- UTi4N5 (R-3m): r2SCAN (remark: the magnetic order is undecided) magnetic moment 0.00 μB per atom
- ringwoodite (dimagnesium silicate): PBE K_0 172 GPa [experiment: bulk modulus = 183 GPa (ringwoodite, 300 K, isothermal)]